DFT results

formula & system & theory & remark & quadrupole coupling C_Q of ¹⁷O [MHz] \\
\hline
InGaZnO$_{4}$ in the amorphous state & O atom (bonded to 1 In, 1 Ga and 2 Zn; 2.88 Å from the defect) at an O vacancy holding one H (charge +1; as H on metal; the missing O was bonded to 1 In, 2 Ga and 1 Zn; nearest metals Ga at 1.9 Å, Zn at 2.1 Å, In at 2.3 Å, Ga at 2.5 Å and Ga at 2.9 Å) & LAK on r²SCAN geometries & such values missed their lab check; a learned potential made the glass & 2.59 \\